Simulation summary

Crystal  Symmetry  System  Functional  Remark  Formation energy ΔEf with the Fermi level at the center of the bandgap [eV]
CHo2N6Si4  P2_1/c, no. 14  Sm_{Ho} center, site 4e, (x, y, z) = (0.17, 0.07, 0.91), μ limit with the lowest defect E_form  r2SCAN with HSE06 band edges  Its formation energy is below zero at every Fermi level, so either the crystal takes up this defect in bulk, or a competing phase that would limit it isn't listed  -0.19
pentalithium aluminate  Pbca, no. 61  Mg_{Li} center, growth environment most conducive to this defect, lattice site 8c (0.17, 0.62, 0.61)  r2SCAN with HSE06 band edges  -  -0.27
O12SeY6  R-3, no. 148  Nd_{Y} center, chemical potential limit: equilibrium with host decomposition phases  r2SCAN with HSE06 band edges  further charges may be stable  0.60
BGeLiO4  I-4, no. 82  V_{Ge} center, under the most favorable growth conditions for the defect  r2SCAN with HSE06 band edges  -  5.83